Relaxed structures from a DFT study of interstitial C at the 30° Shockley partial in Ge (Fd-3m)

They can include metastable forms and reference structures, such as a clean host or a free molecule. Learned potentials proposed many of the starting structures, and made any amorphous part.

The defect in the dipole's cell (CGe576, charge -2), relaxed in r2SCAN:
577
Lattice="21.4749 -19.7064 0.976 20.3655 19.7064 -0.8394 0 0 16.0607" pbc="T T T"
Ge 12.509 9.43 -0.349
Ge 28.778 10.238 -0.27
Ge 14.837 10.283 -0.255
Ge 14.842 12.771 -0.277
Ge 17.227 6.148 -0.167
Ge 26.506 6.956 -0.166
Ge 19.52 9.427 -0.158
Ge 26.474 9.406 -0.184
Ge 17.196 13.544 -0.155
Ge 17.285 3.69 -0.088
Ge 24.258 3.683 -0.055
Ge 24.197 6.138 -0.119
Ge 19.548 6.967 -0.13
Ge 21.844 10.237 -0.143
Ge 21.845 12.697 -0.122
Ge 24.163 13.511 -0.14
Ge 17.241 16.008 -0.097
Ge 24.197 15.969 -0.08
Ge 21.952 2.865 -0.036
Ge 19.595 16.822 -0.045
Ge 19.759 -0.409 0.095
Ge 15.202 0.407 0.083
Ge 22.062 0.409 0.076
Ge 17.585 -3.683 0.228
Ge 19.889 -2.864 0.2
Ge 12.937 -0.428 0.163
Ge 12.966 -2.899 0.295
Ge 26.878 -2.868 0.283
Ge 29.315 -6.963 0.428
Ge 10.744 -6.305 0.469
Ge 31.645 -6.109 0.524
Ge 10.736 -3.897 0.466
Ge 31.639 -3.626 0.463
Ge 8.408 -7.034 0.591
Ge 6.137 -2.9 0.705
Ge 33.99 -2.809 0.816
Ge 6.215 -0.414 0.88
Ge 3.966 0.427 0.975
Ge 41.298 -0.412 1.097
Ge 33.969 -0.364 1.2
Ge 39.019 0.442 1.151
Ge 4.242 2.887 1.206
Ge 6.607 3.685 1.286
Ge 6.651 6.152 1.372
Ge 34.571 3.763 1.5
Ge 34.581 6.205 1.55
Ge 8.998 6.937 1.583
Ge 11.343 10.266 1.635
Ge 13.713 6.137 1.744
Ge 29.948 7.034 1.728
Ge 29.935 9.466 1.731
Ge 9.6 -0.655 1.807
Ge 11.437 2.809 1.76
Ge 32.258 2.983 1.762
Ge 13.758 3.672 1.837
Ge 27.664 6.158 1.845
Ge 16.039 6.971 1.814
Ge 16.02 9.439 1.768
Ge 18.351 10.249 1.843
Ge 25.316 10.225 1.834
Ge 18.466 2.868 1.948
Ge 27.712 3.703 1.913
Ge 20.717 6.145 1.892
Ge 23.033 6.957 1.889
Ge 23.001 9.413 1.867
Ge 18.359 12.712 1.857
Ge 25.307 12.676 1.852
Ge 20.69 13.523 1.89
Ge 25.418 2.869 1.966
Ge 20.779 3.687 1.96
Ge 20.735 15.983 1.956
Ge 23.064 16.805 1.95
Ge 16.294 -0.413 2.143
Ge 23.227 -0.414 2.1
Ge 29.993 -0.399 2.121
Ge 11.751 0.382 2.144
Ge 18.596 0.414 2.103
Ge 25.514 0.411 2.085
Ge 18.786 -16.791 2.193
Ge 21.106 -15.976 2.178
Ge 21.06 -3.685 2.22
Ge 16.42 -2.868 2.234
Ge 23.37 -2.869 2.226
Ge 21.148 -13.516 2.254
Ge 16.526 -12.677 2.315
Ge 23.471 -12.703 2.271
Ge 16.521 -10.229 2.345
Ge 23.482 -10.242 2.303
Ge 18.834 -9.41 2.301
Ge 25.808 -9.433 2.349
Ge 18.807 -6.957 2.289
Ge 25.791 -6.971 2.329
Ge 21.119 -6.141 2.277
Ge 14.126 -3.703 2.302
Ge 28.068 -3.689 2.331
Ge 14.168 -6.155 2.359
Ge 28.116 -6.153 2.407
Ge 9.577 -3.014 2.442
Ge 30.382 -2.829 2.398
Ge 30.49 -10.284 2.51
Ge 11.886 -9.436 2.488
Ge 11.874 -7.004 2.5
Ge 32.124 0.635 2.464
Ge 32.835 -6.957 2.56
Ge 7.253 -6.226 2.622
Ge 35.186 -6.166 2.735
Ge 7.27 -3.785 2.662
Ge 35.228 -3.705 2.774
Ge 7.573 0.369 2.814
Ge 37.586 -2.878 2.906
Ge 2.846 -0.429 2.968
Ge 0.574 0.422 3.014
Ge 35.566 0.445 2.997
Ge 37.835 -0.409 3.106
Ge 7.801 2.818 3.276
Ge 35.703 2.893 3.447
Ge 10.176 6.073 3.626
Ge 33.434 7.009 3.584
Ge 10.172 3.579 3.692
Ge 31.118 3.872 3.745
Ge 31.098 6.281 3.73
Ge 12.511 6.932 3.724
Ge 12.513 9.413 3.669
Ge 17.218 6.149 3.848
Ge 26.476 9.418 3.839
Ge 14.853 10.224 3.774
Ge 28.786 10.24 3.77
Ge 14.874 12.685 3.77
Ge 14.955 2.858 3.892
Ge 28.879 2.885 3.916
Ge 17.277 3.687 3.93
Ge 24.201 6.142 3.903
Ge 19.542 6.966 3.89
Ge 26.508 6.967 3.86
Ge 19.517 9.428 3.862
Ge 21.841 10.241 3.875
Ge 21.844 12.703 3.896
Ge 17.202 13.526 3.868
Ge 24.167 13.514 3.877
Ge 17.251 15.99 3.94
Ge 24.208 15.975 3.937
Ge 21.955 2.868 3.985
Ge 24.26 3.686 3.971
Ge 19.592 16.813 3.978
Ge 19.787 -0.408 4.112
Ge 26.612 -0.417 4.141
Ge 15.083 0.406 4.133
Ge 22.08 0.412 4.103
Ge 28.871 0.414 4.11
Ge 22.235 -16.813 4.173
Ge 17.64 -15.97 4.224
Ge 24.57 -15.987 4.199
Ge 17.589 -3.69 4.243
Ge 19.89 -2.864 4.217
Ge 12.774 -0.452 4.243
Ge 17.672 -13.515 4.301
Ge 24.625 -13.525 4.28
Ge 19.986 -12.695 4.27
Ge 26.962 -12.716 4.345
Ge 19.991 -10.238 4.303
Ge 22.309 -9.424 4.306
Ge 22.285 -6.966 4.293
Ge 24.605 -6.156 4.32
Ge 17.644 -6.143 4.298
Ge 24.546 -3.697 4.256
Ge 12.968 -2.899 4.32
Ge 26.857 -2.869 4.298
Ge 13.066 -10.265 4.45
Ge 26.985 -10.247 4.369
Ge 15.363 -9.415 4.362
Ge 15.34 -6.966 4.353
Ge 29.328 -6.953 4.438
Ge 29.323 -9.436 4.489
Ge 10.693 -6.167 4.505
Ge 31.665 -6.095 4.525
Ge 10.678 -3.706 4.504
Ge 31.676 -3.599 4.454
Ge 8.4 -7.02 4.622
Ge 6.173 -2.932 4.715
Ge 34.079 -2.856 4.77
Ge 6.383 -0.463 4.836
Ge 34.483 -0.415 5.019
Ge 4.074 0.402 4.955
Ge 32.296 0.621 4.978
Ge 41.232 -0.419 5.121
Ge 38.957 0.419 5.169
Ge 4.251 2.872 5.213
Ge 6.613 3.672 5.282
Ge 6.655 6.142 5.377
Ge 34.597 3.763 5.498
Ge 34.593 6.201 5.565
Ge 9 6.93 5.591
Ge 11.34 10.261 5.644
Ge 32.303 2.974 5.657
Ge 11.407 2.791 5.789
Ge 13.703 6.123 5.767
Ge 16.036 6.95 5.842
Ge 29.972 6.994 5.787
Ge 16.025 9.412 5.802
Ge 29.948 9.436 5.768
Ge 13.741 3.653 5.859
Ge 27.727 3.695 5.925
Ge 20.716 6.144 5.909
Ge 27.672 6.149 5.864
Ge 23.031 6.956 5.907
Ge 22.997 9.412 5.883
Ge 18.349 10.248 5.866
Ge 25.31 10.222 5.856
Ge 18.356 12.715 5.888
Ge 25.299 12.672 5.876
Ge 20.687 13.529 5.912
Ge 30.266 -0.376 6.011
Ge 18.468 2.872 5.965
Ge 25.429 2.865 5.99
Ge 20.78 3.687 5.98
Ge 20.732 15.991 5.981
Ge 23.063 16.811 5.966
Ge 16.328 -0.416 6.117
Ge 23.22 -0.416 6.146
Ge 18.618 0.417 6.099
Ge 25.509 0.408 6.145
Ge 18.76 -16.817 6.209
Ge 21.081 -15.984 6.192
Ge 21.058 -3.688 6.238
Ge 16.423 -2.872 6.243
Ge 23.367 -2.872 6.245
Ge 21.133 -13.525 6.269
Ge 16.529 -12.683 6.325
Ge 23.458 -12.704 6.286
Ge 23.476 -10.243 6.316
Ge 18.832 -9.416 6.317
Ge 18.804 -6.962 6.308
Ge 25.797 -6.966 6.34
Ge 21.116 -6.145 6.294
Ge 14.131 -3.711 6.324
Ge 28.089 -3.673 6.328
Ge 11.579 0.358 6.266
Ge 16.522 -10.234 6.357
Ge 25.806 -9.431 6.364
Ge 14.173 -6.165 6.367
Ge 28.127 -6.145 6.414
Ge 30.419 -2.824 6.39
Ge 30.49 -10.292 6.522
Ge 11.9 -9.473 6.467
Ge 11.883 -7.033 6.459
Ge 32.828 -6.963 6.571
Ge 9.54 -2.997 6.591
Ge 7.241 -6.227 6.652
Ge 35.184 -6.193 6.733
Ge 7.246 -3.789 6.713
Ge 35.22 -3.743 6.774
Ge 37.568 -2.88 6.925
Ge 2.844 -0.418 6.948
Ge 7.395 0.41 6.926
Ge 0.535 0.414 7.023
Ge 37.779 -0.405 7.143
Ge 35.495 0.395 7.096
Ge 9.532 -0.646 7.262
Ge 7.767 2.843 7.307
Ge 35.686 2.846 7.454
Ge 10.166 6.079 7.645
Ge 33.45 6.987 7.614
Ge 10.155 3.587 7.713
Ge 31.162 6.122 7.748
Ge 12.504 6.937 7.741
Ge 12.507 9.419 7.684
Ge 31.217 3.651 7.781
Ge 14.848 10.234 7.791
Ge 28.779 10.233 7.781
Ge 14.857 12.699 7.795
Ge 14.968 2.857 7.905
Ge 28.91 2.873 7.925
Ge 17.282 3.694 7.949
Ge 24.199 6.136 7.92
Ge 17.224 6.152 7.872
Ge 19.545 6.968 7.906
Ge 26.509 6.952 7.877
Ge 19.517 9.428 7.88
Ge 26.475 9.403 7.853
Ge 21.839 10.24 7.892
Ge 21.839 12.7 7.912
Ge 17.187 13.545 7.896
Ge 24.158 13.514 7.894
Ge 21.957 2.863 8.003
Ge 24.265 3.681 7.989
Ge 17.225 16.017 7.976
Ge 24.192 15.972 7.955
Ge 19.575 16.824 8.005
Ge 19.76 -0.41 8.144
Ge 26.786 -0.416 8.112
Ge 15.197 0.409 8.117
Ge 22.066 0.407 8.14
Ge 29.102 0.423 8.053
Ge 22.215 -16.82 8.186
Ge 17.616 -15.986 8.24
Ge 24.559 -15.998 8.203
Ge 19.887 -2.866 8.235
Ge 12.934 -0.427 8.196
Ge 17.662 -13.527 8.316
Ge 24.616 -13.536 8.287
Ge 19.978 -12.704 8.287
Ge 19.99 -10.244 8.318
Ge 22.309 -9.425 8.321
Ge 22.292 -6.965 8.306
Ge 24.613 -6.151 8.331
Ge 17.635 -6.145 8.315
Ge 17.584 -3.688 8.261
Ge 24.562 -3.69 8.265
Ge 12.964 -2.898 8.326
Ge 26.883 -2.873 8.303
Ge 26.957 -12.735 8.353
Ge 26.976 -10.265 8.38
Ge 15.359 -9.428 8.378
Ge 15.33 -6.977 8.371
Ge 29.312 -6.977 8.449
Ge 31.647 -3.644 8.448
Ge 13.055 -10.265 8.47
Ge 29.31 -9.455 8.499
Ge 10.741 -6.301 8.501
Ge 31.639 -6.125 8.538
Ge 10.734 -3.895 8.496
Ge 8.409 -7.037 8.631
Ge 6.131 -2.896 8.738
Ge 34.007 -2.866 8.692
Ge 6.202 -0.411 8.902
Ge 3.949 0.428 8.994
Ge 34.693 -0.555 9.174
Ge 41.178 -0.404 9.173
Ge 38.854 0.435 9.243
Ge 4.233 2.884 9.232
Ge 6.601 3.682 9.312
Ge 6.644 6.148 9.4
Ge 34.619 3.68 9.554
Ge 34.608 6.143 9.591
Ge 8.992 6.932 9.611
Ge 11.332 10.26 9.661
Ge 9.596 -0.651 9.829
Ge 11.437 2.811 9.79
Ge 32.35 2.83 9.809
Ge 13.711 6.14 9.779
Ge 29.992 6.964 9.761
Ge 16.017 9.439 9.827
Ge 29.956 9.415 9.757
Ge 13.756 3.675 9.87
Ge 27.755 3.678 9.943
Ge 20.716 6.144 9.924
Ge 27.689 6.135 9.873
Ge 16.037 6.972 9.86
Ge 23.031 6.957 9.921
Ge 23 9.413 9.897
Ge 25.314 10.225 9.866
Ge 18.348 10.252 9.881
Ge 18.352 12.716 9.901
Ge 25.307 12.676 9.882
Ge 20.684 13.527 9.926
Ge 32.555 0.37 9.96
Ge 18.465 2.868 9.981
Ge 25.454 2.857 9.996
Ge 20.779 3.686 9.992
Ge 20.73 15.986 9.994
Ge 23.06 16.808 9.984
Ge 23.301 -0.412 10.137
Ge 30.253 -0.419 10.1
Ge 18.587 0.413 10.139
Ge 25.624 0.402 10.126
Ge 18.73 -16.8 10.245
Ge 21.066 -15.989 10.212
Ge 21.072 -3.684 10.25
Ge 16.288 -0.415 10.176
Ge 11.746 0.385 10.175
Ge 21.128 -13.527 10.287
Ge 16.532 -12.695 10.348
Ge 23.456 -12.713 10.299
Ge 23.473 -10.25 10.331
Ge 18.834 -9.417 10.33
Ge 18.81 -6.962 10.317
Ge 21.124 -6.141 10.306
Ge 14.125 -3.708 10.33
Ge 28.075 -3.698 10.343
Ge 16.417 -2.871 10.265
Ge 23.387 -2.87 10.258
Ge 16.523 -10.242 10.372
Ge 25.801 -9.44 10.376
Ge 25.789 -6.976 10.355
Ge 14.168 -6.161 10.386
Ge 28.115 -6.163 10.428
Ge 30.394 -2.869 10.399
Ge 30.481 -10.292 10.539
Ge 11.894 -9.457 10.497
Ge 11.877 -7.019 10.518
Ge 9.575 -3.008 10.47
Ge 32.812 -6.968 10.588
Ge 7.251 -6.221 10.652
Ge 7.271 -3.781 10.69
Ge 35.141 -3.723 10.729
Ge 35.16 -6.179 10.76
Ge 7.572 0.374 10.832
Ge 37.485 -2.85 10.949
Ge 2.839 -0.425 10.988
Ge 0.564 0.423 11.039
Ge 37.693 -0.377 11.29
Ge 7.801 2.822 11.303
Ge 35.707 3.027 11.63
Ge 33.444 7.008 11.601
Ge 10.172 3.584 11.722
Ge 10.175 6.08 11.657
Ge 12.507 9.429 11.702
Ge 31.198 3.729 11.801
Ge 31.147 6.174 11.759
Ge 12.509 6.944 11.757
Ge 28.793 10.229 11.78
Ge 14.838 10.269 11.821
Ge 14.841 12.749 11.826
Ge 14.953 2.858 11.922
Ge 17.217 6.148 11.885
Ge 24.208 6.137 11.925
Ge 19.541 6.965 11.919
Ge 26.518 6.957 11.879
Ge 19.517 9.426 11.892
Ge 26.482 9.41 11.861
Ge 21.841 10.241 11.904
Ge 21.847 12.702 11.923
Ge 24.17 13.515 11.904
Ge 17.187 13.554 11.902
Ge 21.964 2.865 12.008
Ge 28.924 2.866 11.955
Ge 17.275 3.686 11.963
Ge 24.272 3.68 11.99
Ge 17.215 16.023 11.96
Ge 24.215 15.975 11.962
Ge 19.58 16.82 12.01
Ge 19.8 -0.41 12.132
Ge 33.477 -0.339 12.144
Ge 22.101 0.41 12.116
Ge 29.138 0.413 12.144
Ge 22.226 -16.812 12.2
Ge 24.561 -15.989 12.223
Ge 19.896 -2.865 12.244
Ge 26.809 -0.407 12.169
Ge 15.075 0.405 12.163
Ge 35.678 0.671 12.239
Ge 17.658 -15.927 12.301
Ge 17.688 -13.483 12.349
Ge 24.618 -13.529 12.307
Ge 19.999 -12.674 12.309
Ge 20.001 -10.221 12.337
Ge 22.319 -9.411 12.336
Ge 22.298 -6.954 12.322
Ge 17.647 -6.143 12.325
Ge 24.62 -6.144 12.349
Ge 17.593 -3.69 12.27
Ge 24.575 -3.683 12.286
Ge 12.967 -2.901 12.347
Ge 26.899 -2.868 12.328
Ge 12.767 -0.454 12.272
Ge 26.954 -12.724 12.373
Ge 26.973 -10.258 12.398
Ge 15.366 -9.418 12.388
Ge 15.342 -6.968 12.379
Ge 13.066 -10.267 12.463
Ge 29.307 -9.453 12.518
Ge 29.3 -6.979 12.467
Ge 10.695 -6.172 12.524
Ge 10.678 -3.708 12.528
Ge 31.6 -3.664 12.472
Ge 8.405 -7.028 12.64
Ge 31.622 -6.136 12.559
Ge 33.904 -2.759 12.614
Ge 6.177 -2.927 12.742
Ge 6.397 -0.459 12.855
Ge 4.095 0.407 12.966
Ge 41.298 -0.422 13.176
Ge 39.043 0.413 13.242
Ge 4.256 2.877 13.236
Ge 6.617 3.677 13.309
Ge 6.657 6.148 13.405
Ge 34.579 3.924 13.628
Ge 34.576 6.324 13.63
Ge 9.002 6.941 13.623
Ge 11.342 10.285 13.68
Ge 11.406 2.793 13.819
Ge 32.339 2.956 13.813
Ge 13.701 6.128 13.797
Ge 29.978 6.983 13.779
Ge 16.017 9.431 13.832
Ge 29.951 9.427 13.774
Ge 13.74 3.656 13.889
Ge 27.731 3.688 13.945
Ge 20.719 6.143 13.933
Ge 27.678 6.143 13.884
Ge 16.032 6.962 13.872
Ge 23.034 6.955 13.928
Ge 23.001 9.41 13.908
Ge 25.314 10.221 13.877
Ge 18.348 10.251 13.89
Ge 18.358 12.717 13.903
Ge 25.303 12.671 13.9
Ge 20.692 13.525 13.937
Ge 18.47 2.867 13.988
Ge 25.434 2.863 14.008
Ge 20.782 3.686 14
Ge 20.74 15.985 13.997
Ge 23.074 16.81 13.989
Ge 16.327 -0.418 14.139
Ge 23.252 -0.413 14.146
Ge 18.619 0.413 14.115
Ge 25.553 0.406 14.125
Ge 21.104 -15.968 14.227
Ge 30.298 -0.374 14.25
Ge 32.589 0.53 14.221
Ge 18.798 -16.808 14.26
Ge 21.147 -13.508 14.305
Ge 23.468 -12.694 14.317
Ge 23.482 -10.233 14.348
Ge 18.844 -9.393 14.35
Ge 18.813 -6.945 14.337
Ge 21.126 -6.134 14.324
Ge 21.069 -3.68 14.265
Ge 16.423 -2.873 14.27
Ge 23.381 -2.867 14.271
Ge 11.577 0.358 14.297
Ge 16.54 -12.642 14.37
Ge 16.533 -10.203 14.391
Ge 25.809 -9.426 14.395
Ge 25.798 -6.961 14.376
Ge 14.174 -6.166 14.393
Ge 14.131 -3.712 14.351
Ge 28.095 -3.676 14.376
Ge 11.898 -9.467 14.483
Ge 11.882 -7.03 14.48
Ge 28.126 -6.145 14.451
Ge 30.424 -2.839 14.452
Ge 30.491 -10.279 14.555
Ge 32.823 -6.932 14.603
Ge 9.544 -2.998 14.62
Ge 7.245 -6.228 14.671
Ge 7.25 -3.79 14.738
Ge 35.134 -6.009 14.75
Ge 35.115 -3.471 14.76
Ge 35.703 0.726 14.755
Ge 37.539 -2.83 14.95
Ge 2.913 -0.424 14.969
Ge 0.635 0.422 15.034
Ge 7.396 0.412 14.958
Ge 37.824 -0.379 15.215
Ge 9.532 -0.647 15.297
Ge 7.767 2.845 15.337
C 34.005 0.166 15.442
Ge 35.788 3.038 15.527
Ge 10.156 3.592 15.743
Ge 10.168 6.086 15.676
Ge 33.413 7.07 15.66
Ge 31.151 3.764 15.805
Ge 31.123 6.206 15.791
Ge 12.506 6.945 15.771
Ge 14.969 2.856 15.932
Ge 28.877 2.895 15.969
Ge 28.96 0.436 16.118
Ge 22.249 -16.81 16.212
Ge 24.582 -15.988 16.233
Ge 26.69 -0.415 16.161
Ge 17.709 -15.877 16.277
Ge 24.629 -13.527 16.318
Ge 20.019 -12.649 16.322
Ge 22.3 -6.948 16.339
Ge 17.638 -6.137 16.344
Ge 24.561 -3.685 16.301
Ge 17.715 -13.445 16.354
Ge 26.967 -12.726 16.385
Ge 26.983 -10.256 16.412
Ge 20.014 -10.204 16.351
Ge 15.359 -9.41 16.412
Ge 22.328 -9.4 16.355
Ge 15.332 -6.963 16.403
Ge 24.618 -6.142 16.367
Ge 13.04 -10.205 16.512
Ge 29.316 -9.442 16.535
